Calculated properties

BeZnSeTe in P3m1, trigonal, -1.5% equibiaxial strain in (0001), other strain components zero; mBJ; theoretical electronic band gap: 2.62 eV
TiRuAl2 in F-43m, cubic; SevenNet-0 (machine-learned potential) (remark: without LO-TO splitting); maximum zone-center phonon frequency (no LO-TO splitting): 299 1/cm